- VMoC₂ (No. 166): SevenNet-l3i5 (machine-learned potential) average volume per atom 9.8 Å^3/atom